Computed values

Within r2SCAN+D3(BJ), molybdenum diphosphide in Cmc21, no. 36 is found to have a formation energy of -0.61 eV per atom. LaYFe2C4 in P1, no. 1 (superlattice with 2/2 periodicity) was studied in SevenNet-0 (machine-learned potential), where its volume equals 13.1 Å³ per atom. Within r²SCAN, Cd4Ag in I4/m is found to have a formation energy of 0.01 eV per atom. BaCoRhAsP in C222, no. 21 (superlattice with 1/1 periodicity) was studied in AM05, where its density of states within about 0.4 eV of the Fermi level equals 0.786 states/eV per atom. PdPt2NiSiGe in P3m1, no. 156 (superlattice with 1/1 periodicity) was studied in r²SCAN, where its volume equals 14.6 Å³ per atom. Within PET-MAD-S 1.6 (machine-learned potential), CsAlAsH in P3m1 is found to have a volume of 24.6 Å³ per atom. Within PET-MAD-S 1.6 (machine-learned potential), Zr2SiGe3 in Amm2, no. 38 is found to have a formation energy of -0.33 eV per atom. Within GGA-PBEsol, Ir4CoPtNi2 in P-4m2 (1 + 1 superlattice) is found to have a formation energy of 0.01 eV per atom. Nb2S in P4/nmm, no. 129 was studied in r2SCAN+D3(BJ), where its density of states within about 0.4 eV of the Fermi level equals 0.546 states/eV per atom. Ti4AlGaO2 in P-3m1, no. 164 (superlattice with 2/2 periodicity) was studied in SevenNet-0 (machine-learned potential), where its shear modulus (Hill average) equals 45.30 GPa, its Young's modulus (Hill average) equals 122.2 GPa, its Poisson's ratio (Hill average) equals 0.349, its longitudinal speed of sound in a polycrystal equals 6.201 km/s, its transverse speed of sound in a polycrystal equals 2.983 km/s and its elastic Debye temperature equals 424.0 K. Within DFT-LDA, tetragonal molybdenum monoboride is found to have a density of states within about 0.4 eV of the Fermi level of 0.358 states/eV per atom. Within MN15-L, AlGaTe2 in P4/nmm, no. 129 (superlattice with 2/2 periodicity) is found to have a density of states within about 0.4 eV of the Fermi level of 0.403 states/eV per atom.